Cs$_{2}$MnF$_{5}$ (P4/mmm, tetragonal), cobalt substituting for manganese (CoMn), sublattice concentration 1/4 by DFT-r2SCAN (remark: not the ground state; doubtful: the run may have ended in a false, metastable or unconverged electronic or spin state) => average of the 4 shortest interatomic distances from the doping site 1.948 Å
Ta$_{4}$Cr$_{3}$ (P6/mmm, hexagonal) by SCAN => DOS within ~0.4 eV of E$_{F}$ 0.817 states/eV per atom
Co$_{2}$ZrSi$_{2}$ (I4/mmm, tetragonal) by OFR2 => DOS within ~0.4 eV of E$_{F}$ 0.552 states/eV per atom
MnFe$_{3}$ (P6$_{3}$/mmc, hexagonal) by mBEEF (remark: doubtful) => DOS within ~0.4 eV of E$_{F}$ 0.893 states/eV per atom, spin polarisation of the electronic states near the Fermi level -6.13 %, largest atomic spin magnetic moment 3.216 μ_B
AlB3P3As (Pm), Se substituting for As, 1 in 8 by WC (remark: doubtful: it includes the strain energy of another functional's geometry) => substitution energy E$_{sub}$ 0.91 eV
Cu$_{2}$Ni$_{3}$Ge$_{2}$ (R-3m, rhombohedral), (10-11) face, film thickness 10.1 Å by DFT-r2SCAN => average nearest-neighbor distance 2.365 Å, slab thickness between the outermost nuclei 9.463 Å, shortest interatomic distance 2.231 Å
MgPt2In (I4/mmm), (100) surface, 8.3 Å film by DFT-HSE06 (remark: doubtful: it includes the strain energy of another functional's geometry) => surface energy 1.24 J/m²
TiCoP (Pnma), (010) surface, 7.0 Å film by DFT-PBEsol => surface energy 3.01 J/m²
Mg$_{2}$Co$_{2}$Si (P4/mbm, tetragonal) by OFR2 (remark: doubtful: it includes the strain energy of another functional's geometry) => E$_{f}$ -0.20 eV atom⁻¹
Ca2YAg (P4mm), (110) surface, 12.9 Å film by r2SCAN+SOC => computed band gap 0.00 eV
La$_{4}$GeBiTe$_{2}$ (P2/m, monoclinic), indium substituting for bismuth (InBi), sublattice concentration 1/4 by r2SCAN+SOC => DOS within ~0.4 eV of E$_{F}$ 0.334 states/eV per atom
Pd$_{5}$Ag (P4/mmm, tetragonal), neutral palladium vacancy (VPd) (site 2 of 3), 54-atom supercell, Pd-rich conditions by DFT-r2SCAN => defect formation enthalpy ΔH$_{f}$ 1.30 eV
Cr$_{3}$CN (Cmcm, orthorhombic), oxygen substituting for nitrogen (ON), sublattice concentration 1/6 by DFT-HSE06 => substitution energy E$_{sub}$ -1.65 eV
TaRuNi$_{4}$ (F-43m, cubic), rhodium substituting for ruthenium (RhRu), sublattice concentration 1/4 by DFT-r2SCAN => substitution energy E$_{sub}$ -0.61 eV
SrTa4O11 (P6322), Mo substituting for Ta (site 2 of 2), 1 in 8 by DFT-r2SCAN => total spin moment m$_{s}$ of the cell 1 μ_B, largest atomic spin magnetic moment 0.605 μ_B
Cs3H2F (I4/mmm), (100) surface, 10.8 Å film by DFT-HSE06 => computed smallest direct gap 2.709 eV